Simulation summary

DFT (r2SCAN) predicts that MnFe2B4 (Immm, orthorhombic) has a density of 6.28 g/cm³, an energy above competing phases of 31 meV/atom, a cohesive energy of 5.61 eV/atom and a states at Fermi level of 0.26 per eV per atom.